With DFT-PBEsol, we obtain for hexagonal Nb2MnFe3 (space group P63/mmc) a density of 9.07 g cm⁻³, an energy above the convex hull of competing phases of -1 meV atom⁻¹ and a N(E_F) of 1.02 per eV per atom.
Calculations on Sc2Fe3Ru (space group P63/mmc) with r2SCAN+rVV10 yield a density of 6.63 g cm⁻³, an energy above the convex hull of competing phases of 20 meV atom⁻¹, an E_coh of 5.23 eV per atom and a N(E_F) of 0.43 per eV per atom.
With DFT-r2SCAN, we obtain for rhombohedral Co4Ni12Si31 (space group R3m) (nonmagnetic calculation) a density of 4.94 g cm⁻³, an E_coh of 5.05 eV per atom and a N(E_F) of 0.183 per eV per atom.
Calculations on tetragonal La2ZnSnBi3 (space group P-4m2) with r2SCAN+rVV10 yield a density of 8.64 g cm⁻³, an energy above the convex hull of competing phases of 47 meV atom⁻¹, an E_coh of 3.73 eV per atom and a N(E_F) of 0.40 per eV per atom.
With DFT-r2SCAN, we obtain for rhombohedral Sc7Hf28PN35 (space group R3) (nonmagnetic calculation) a density of 11.62 g cm⁻³, an E_coh of 7.18 eV per atom and a N(E_F) of 0.262 per eV per atom.
Calculations on rhombohedral Sn16PoS31 (space group R3m) with DFT-r2SCAN yield a density of 4.45 g cm⁻³, an energy above the convex hull of competing phases of 17 meV atom⁻¹ and an E_coh of 3.50 eV per atom.
With DFT-r2SCAN, we obtain for orthorhombic La5In2Bi2 (space group Cmce) a density of 7.11 g cm⁻³, an energy above the convex hull of competing phases of -3 meV atom⁻¹, an E_coh of 4.13 eV per atom and a N(E_F) of 0.63 per eV per atom.
Calculations on hexagonal K3P (potassium phosphide) (space group P63/mmc) with r2SCAN+rVV10 yield a density of 1.80 g cm⁻³, an energy above the convex hull of competing phases of -53 meV atom⁻¹ and an E_coh of 1.95 eV per atom.
With DFT-r2SCAN, we obtain for AgZn2AlSe4 (space group I-4) a density of 5.10 g cm⁻³, an energy above the convex hull of competing phases of 21 meV atom⁻¹ and an E_coh of 3.21 eV per atom.
With r2SCAN+rVV10, we obtain for monoclinic RbInO (space group C2/m) a density of 4.91 g cm⁻³, an energy above the convex hull of competing phases of 19 meV atom⁻¹ and an E_coh of 3.38 eV per atom.
As measured, Bi2S3 (Pnma) has a density of 6.78 g/cm³ (bismuthinite, natural mineral) and a cohesive energy of 1393.7 kJ/mol (298.15 K, enthalpy of atomisation at 298 K). Calculations on bismuthinite (Bi2S3) (space group Pnma) with r2SCAN+rVV10 yield a density of 6.81 g cm⁻³, an energy above the convex hull of competing phases of -83 meV atom⁻¹ and an E_coh of 3.30 eV per atom.
With DFT-r2SCAN, we obtain for orthorhombic InAsO3 (space group Pnma) a density of 6.30 g cm⁻³, an energy above the convex hull of competing phases of 42 meV atom⁻¹ and an E_coh of 4.25 eV per atom.